We ran r2SCAN+rVV10 on the reaction As-As + H2 → As-H + H-As of one molecule with one As-As bond in glassy As2Se3 (at one 2.54 Å bond picked as typical, with the attacked As bonded to 2 Se and 1 As, and the leaving As to 2 Se and 1 As at angles of 86° and 96° to the bond, with the molecule beside it, before it reacts) (remark: a learned potential made the glass) and found that its As–As distance between the attacked center and the leaving atom is 2.53 angstrom, its distance from the molecule-derived attacking H to the attacked As site is 4.46 angstrom, its distance between the attacking H of the molecule and the transferred H is 0.75 angstrom and its interatomic distance between the departing As and the migrating H is 3.03 angstrom.